Simulation summary

## trigonal Ti3Cu4Al2 (11-20) surface in P-3m1
r2SCAN results
work function: 4.40 eV

## orthorhombic MgCo2Mn2O8 in Imm2
r²SCAN+U results
energy of formation: -1.79 eV/atom

## hexagonal Ru7B3 in P63mc
PBEsol results
density: 10.99 g/cm³
energy above competing phases: 71 meV/atom
states at Fermi level: 0.85 per eV per atom
experiment: density 10.789 g/cm³ (X-ray)

## rhombohedral NaNdO2 in R-3m
r2SCAN results
bulk modulus: 77 GPa

## monoclinic ScSbS3 in P21/m, Sb_i
the study of a defect in HSE06 (with r²SCAN+rVV10's lattice and size correction) results
defect's donor level by HSE06, below the conduction-band bottom: 0.56 eV
defect's acceptor level by HSE06, above the valence-band top: 0.73 eV
defect's deepest level by HSE06, from the nearer band edge: 0.56 eV

## triclinic NaTbP2S6 in P-1
r²SCAN+rVV10 results
energy of formation: -1.10 eV/atom

## orthorhombic Ca2Zn5Si in Cmcm
r2SCAN results
shear modulus: 30 GPa
Young's modulus: 78 GPa

## orthorhombic Fe3B, Ni_i
r2SCAN results
remark: with one B atom pushed out of its site, with the framework broken
binding energy of one added Ni atom: -2.69 eV

## orthorhombic NdAsTe in Pnma
derived from HSE06, and from the study of doping limits (r²SCAN+rVV10, against HSE06's band edges) results
span between the two doping limits: 1.70 eV

## orthorhombic Fe2CoSn3 (110) surface in Cmmm
r2SCAN results
surface energy: 0.91 J/m2

## rhombohedral CaThSb2 in R-3m
r²SCAN+rVV10 results
shear modulus: 33 GPa
Young's modulus: 82 GPa

## orthorhombic Zr3Bi2Te in Cmcm
r2SCAN results
density: 9.15 g/cm³
energy above competing phases: 2 meV/atom
cohesive energy: 4.65 eV/atom
states at Fermi level: 0.16 per eV per atom